When ScCo3Al2 [P4/mmm] is calculated with HSE, the lowest optical phonon at the zone centre (negative if imaginary) is 158.8 cm⁻¹.
When MgIr2Ga [P4/mmm, no. 123] (-1.5% isotropic strain within the (100) plane) is calculated with GGA-PBEsol (remark: without LO-TO splitting), the top optical phonon is 383 cm⁻¹.